DFT results

At the r²SCAN+rVV10 level, an F atom (bonded to Ga and In of the surface) of reacted ClF3 (split into Cl (on As and In), F (on Ga), F (on In) and F (on Ga and In)) on pristine In0.5Ga0.5As(110) (coverage 0.69 per nm²) (remark: the alloy is an ordered stand-in; other products may be lower) shows a bond length F-Ga (to the surface) of 1.90 Å, a bond length F-In (to the surface) of 2.27 Å and a height above the adsorbate-free surface's top heavy atom of -2.0 Å.